DFT results

compound  symmetry  method  plasma frequency of the Drude term [eV]
NpSb  P4/mmm, tetragonal  r2SCAN, from the optical spectrum  4.33
CuSn2Sb3  P3m1  r2SCAN+rVV10, from the optical spectrum  4.54
Ho3Pd2Ga9  Immm, orthorhombic  r2SCAN, from the optical spectrum  2.92
Sm2Fe4Co13  R3m, rhombohedral  r2SCAN, from the optical spectrum  3.34
Sc2BiO  P4/nmm  r2SCAN, from the optical spectrum  3.26
Zr3IrN  Cmcm, orthorhombic  r2SCAN+rVV10, from the optical spectrum  3.37
Co2MnAl  Fm-3m  r2SCAN, from the optical spectrum  2.32
TmTl7  Fm-3m, cubic  r2SCAN, from the optical spectrum  5.70
MnPd2As  Fm-3m, cubic  r2SCAN, from the optical spectrum  5.11
Ti5CN4  R-3m, rhombohedral  r2SCAN, from the optical spectrum  6.60
CuMn2Te4  Fd-3m, cubic  r2SCAN, from the optical spectrum  3.16
Hf3C2As  P63/mmc, hexagonal  r2SCAN, from the optical spectrum  4.42